DFT results

According to WC, the (010) face of orthorhombic intermetallic Pt3Ni4 (space group Immm, orthorhombic) (5.4 Å slab) has a work function of 4.8 eV.
At the r2SCAN level, the (100) face of orthorhombic intermetallic VIr5 (space group Cmmm, orthorhombic) (7.6 Å slab) shows a mean distance to the nearest neighbour of 2.561 Å, a distance between the film's outermost nuclei of 5.583 Å and a shortest distance between two atoms of 2.515 Å.
At the r2SCAN level, the neutral Ti vacancy (site 2 of 2) in rhombohedral titanium tin telluride Ti4SnTe8 (space group R-3m, rhombohedral) (26-atom simulation cell, with respect to the elemental phases) (remark: doubtful) shows a defect formation energy of 3.0 eV.
According to vdW-DF-cx, Ga substituting for Zn (site 1 of 4) in orthorhombic intermetallic IrCoZn6 (space group Pmm2, orthorhombic) (1/24 substitution) has a density of states within about 0.4 eV of the Fermi level of 0.433 states/eV per atom.
According to r2SCAN, neutral interstitial Ba in tetragonal barium strontium gold oxide Ba4SrAu2O8 (space group I4/mmm, tetragonal) (30-atom simulation cell, with respect to the elemental phases) has a defect formation energy of 0.5 eV.
According to PBEsol, Bi substituting for Ba (site 1 of 2) in orthorhombic barium titanium oxide BaTiO3 (space group C222_1, orthorhombic) (1/6 substitution) has a lattice constant a of 5.713 Å, a lattice constant b of 9.850 Å, a lattice constant c of 13.88 Å and a change in volume per atom of -0.034 %.
At the PBEsol level, the (110) surface of Mg2TiAu3 (space group P4/mmm) (8.9 Å film) shows a surface energy of 1.2 J/m2.
According to MACE-MPA-0 (machine-learned potential), cubic cobalt silicide Co3Si (space group Pm-3m, cubic) has a volume of 10 Å³/atom.
At the WC level, Al substituting for Ni (site 2 of 3) in MnFe5PdNi3 (space group P4mm) (16.7% Al) shows a density of states within about 0.4 eV of the Fermi level of 0.906 states/eV per atom, a spin polarisation near the Fermi level of -36.06 %, a net spin moment of the cell of 36.55 μB and a largest spin moment on one atom of 3.012 μB.
At the HSE06 level, the (110) face of alpha-Li2O (14.6 Å slab) shows a calculated smallest direct gap of 4.784 eV.
According to r²SCAN+D3(BJ), Cd4ZnS4Se (space group Imm2) has a calculated smallest direct gap of 1.497 eV.
According to r2SCAN, In substituting for Ge in tetragonal magnesium germanide Mg3Ge2 (space group P4_32_12, tetragonal) (1/16 substitution) (remark: doubtful: it includes the strain energy of another functional's geometry) has a substitution energy of 0.2 eV.
At the EAM (force field) level, rhombohedral intermetallic PtAgCu2 (space group R-3m, rhombohedral) shows an elastic constant C44 of 34.91 GPa, a Poisson's ratio (Hill average) of 0.361, a longitudinal speed of sound in a polycrystal of 3.872 km/s, a transverse speed of sound in a polycrystal of 1.806 km/s and an elastic Debye temperature of 252.3 K.
At the LDA level, the (11-20) face of trigonal AlNbCN (space group P3m1, trigonal) (4.8 Å slab) shows a density of states within about 0.2 eV of the Fermi level of 0.266 states/eV per atom.
At the PBEsol level, the (100) face of tetragonal intermetallic CaPd2InGa (space group P4/nmm, tetragonal) (4.3 Å slab) shows a density of states within about 0.2 eV of the Fermi level of 0.488 states/eV per atom.
At the r2SCAN level, Ba substituting for Cs in tetragonal cesium silver chloride CsAgCl3 (space group I4/mmm, tetragonal) (1/6 substitution) (remark: doubtful: the cell, or its vacuum, may be too small for this result) shows a mean distance from the doped site to its 12 nearest neighbours of 3.506 Å.